DFT results

Q: What does optB86b-vdW give for W2MoSe3STe2 (P1) (P1 order with 38% unlike pairs) (remark: doubtful: it includes the strain energy of another functional's geometry)?
A: The relative energy taking the Cm atomic ordering with 42% unlike-species pairs as zero is -3.830 meV atom⁻¹.

Q: What does DFT-LDA give for monoclinic ordered Si0.75Ge0.25C (Cm, no. 8) (Cm-ordered, unlike-pair fraction 33%) (remark: doubtful: it includes the strain energy of another functional's geometry)?
A: The relative energy taking the Cm atomic ordering with 42% unlike-species pairs as zero is -1.035 meV atom⁻¹.

Q: What does OFR2 give for Ga5NPAs3 (P1) (Cm order with 37% unlike pairs) (remark: doubtful: it includes the strain energy of another functional's geometry)?
A: The relative energy taking the Cm atomic ordering with 42% unlike-species pairs as zero is 3.756 meV atom⁻¹.

Task: estimate the HSE result for triclinic PbIn2HgI3Cl (P1, no. 1) (Cm-ordered, unlike-pair fraction 37%) (remark: doubtful: it includes the strain energy of another functional's geometry).
Answer: relative energy taking the Cm atomic ordering with 42% unlike-species pairs as zero 0.841 meV atom⁻¹

Task: estimate the PBEsol+D3(BJ) result for Be2ZnCd2SSe4 (Cc) (P1 order with 58% unlike pairs) (remark: doubtful: it includes the strain energy of another functional's geometry).
Answer: relative energy taking the Cm atomic ordering with 42% unlike-species pairs as zero -0.795 meV atom⁻¹

Task: estimate the PET-OMat-S (machine-learned potential) result for monoclinic ordered PbS0.625Se0.375 (Cm, no. 8) (Cm-ordered, unlike-pair fraction 50%).
Answer: relative energy taking the Cm atomic ordering with 42% unlike-species pairs as zero 0.316 meV atom⁻¹